DFT results

[PBE+D3(BJ)] hexagonal MoSSe (P63mc), (0001) biaxial strain, ε = +0.8%: lattice parameter a = 3.236 Å, unit cell dimension c = 12.32 Å, calculated density = 6.152 g/cm3, mean nearest-neighbour distance = 2.449 Å, shortest Se–neighbor distance in the first coordination shell = 2.528 Å, maximum distance from Se to its first-shell neighbors = 2.528 Å
[PET-MAD-S 1.6 (machine-learned potential)] orthorhombic Sc2In3AlN6 (Fmmm), Fmmm ordering, 50% unlike pairs: energy relative to the Pmmm ordering = -5.659 meV per atom
[LDA] cubic In6AsPO8 (P23), in the Li6AsPO8 lattice: electronic DOS in a window of about ±0.4 eV centered on the Fermi energy = 0.233 states/eV per atom
[GGA-PBE] tetragonal SrPbTi2O6 (I4mm): hole conductivity effective mass (directional harmonic mean) = 0.918 m₀
[GGA-PBEsol] trigonal ordered SbGa0.75Al0.25N2 (P3m1): calculated density = 5.788 g/cm3, mean nearest-neighbour distance = 2.027 Å, lattice parameter a = 3.211 Å, unit cell dimension c = 26.84 Å, mean distance d_avg of the 4 nearest atoms from the Sb site = 2.379 Å
[GGA-PBEsol] monoclinic NbVO5 (Cm), (001) biaxial strain, ε = -1.2% (remark: doubtful): hole conductivity effective mass (directional harmonic mean) = 2.080 m₀
[GGA-PBEsol] rhombohedral ordered Cd0.2Zn0.8S (R3m): lattice parameter a = 3.843 Å, unit cell dimension c = 47.56 Å, calculated density = 4.377 g/cm3, mean nearest-neighbour distance = 2.335 Å, shortest Cd–neighbor distance in the first coordination shell = 2.468 Å, maximum distance from Cd to its first-shell neighbors = 2.508 Å
[r²SCAN] Eu2CdZn (P4/mmm) (remark: doubtful): electronic DOS in a window of about ±0.2 eV centered on the Fermi energy = 1.247 states/eV per atom, mean carrier speed at the Fermi energy = 2.438 10⁵ m/s, spin polarization around the Fermi energy = 58.75 %